compound  space group  theory  result  lab value
TiNiRhGa  I-4m2  r²SCAN  absolute value of the nuclear quadrupole coupling constant of nickel 13.8 MHz; max. NQR freq. (Ni) 6.90 MHz; Vzz(Rh) -3.44 ×10²¹ V/m²; EFG asymmetry (Rh) 0.00; Vzz(Ga) 1.35 ×10²¹ V/m²; EFG asymmetry (Ga) 0.00  -
CuMnCl5  C2/c, No. 15  r²SCAN+U+rVV10  net magnetic moment μ 0.43 μB per atom  -
BaPt2Ge2  C2/c, No. 15  r²SCAN  Vzz(Ba) -4.18 ×10²¹ V/m²; EFG asymmetry (Ba) 0.82; absolute value of the nuclear quadrupole coupling constant of barium 23.8 MHz; max. NQR freq. (Ba) 13.2 MHz; Vzz(Ge) -9.62 ×10²¹ V/m²; EFG asymmetry (Ge) 0.69  -
Cs3WF6  P4/mnc, No. 128  r²SCAN+U  CBM effective mass 0.47 mₑ  -
Ca2PdP2  C2/m, No. 12  HSE06  calculated bandgap 0.00 eV  -
ZnInGaTeS3  P1, No. 1  r²SCAN+rVV10  elastic constant C11 60.4 GPa; elastic constant C12 32.5 GPa; elastic constant C13 37.2 GPa; elastic constant C22 62.6 GPa; elastic constant C23 37.5 GPa; elastic constant C33 63.7 GPa  -
ZnSe  P42/mnm  r²SCAN  hull distance 53 meV per atom; cohesive energy per atom 2.80 eV atom⁻¹; ρ_calc 5.01 g/cm^3  ZnSe (F-43m): cohesive energy 2.58 eV per atom (bulk 3D crystal); ZnSe (cubic, F-43m): density 5.262 g/cm³ (single crystal, 298 K)
Mg6Ni16Si7  Fm-3m  r²SCAN  nearest-neighbour bond length d(Ni–Si) 2.29 angstrom; nearest-neighbour bond length d(Mg–Ni) 2.70 angstrom  -